Computed values

crystal, case, theory, remark, enthalpy at 298 K with respect to the infinitely separated reactants [kJ mol⁻¹]
reactant complex of the gas-phase reaction MoO2Br2 + Si(OH)(OSiH3)3 → MoO2(OSi(OSiH3)3)Br + HBr, singlet; second reactant: a molecular model of a lone silanol; surface modeled: silica, PBE0-D3(BJ)//ωB97X-D3(BJ), not checked against measurements, -44.0
the reactant complex of the gas-phase reaction Hf(N(CH3)2)3Cp + SiH3NHSiH3 → Hf(N(SiH3)2)(N(CH3)2)2Cp + HN(CH3)2, singlet; second reactant: a molecular model of an imide bridge; surface modeled: silicon nitride, r2SCAN-D4//ωB97X-D3(BJ), not checked against measurements, -30.9
the reactant complex of the gas-phase abstraction TiCpCl3 + H → TiCpCl2 + HCl, doublet, ωB97M-V//ωB97X-D3(BJ), not checked against measurements, 0.8
complex formed between SnCl2 and SiH3 prior to the gas-phase abstraction yielding SnCl and SiH3Cl, multiplicity = 2, PBE0-D3(BJ)//ωB97X-D3(BJ), not checked against measurements, -89.6
the reactant complex of the gas-phase oxidative addition Co(CH2CHCH2)(CO)2 + SiH2Cl2 → Co(CH2CHCH2)(SiH2Cl)Cl(CO)2, singlet, ωB97M-V//ωB97X-D3(BJ), not checked against measurements, -51.4
pre-addition complex of MoO2Br2 with H2O en route to MoO(OH)2Br2 in the gas phase, in the singlet electronic state, ωB97M-V//ωB97X-D3(BJ), not checked against measurements, -36.1
encounter complex of TiCl4 and HN(CH3)2 in the gas-phase protolysis yielding Ti(N(CH3)2)Cl3 and HCl, in the singlet electronic state, ωB97M-V//ωB97X-D3(BJ), not checked against measurements, -81.3
"reactant-side complex (gas-phase ligand exchange, ScCl3 + SiH3N(CH3)2 → Sc(N(CH3)2)Cl2 + SiH3Cl)", in the singlet electronic state, PW6B95-D3(BJ)//ωB97X-D3(BJ), not checked against measurements, -149.7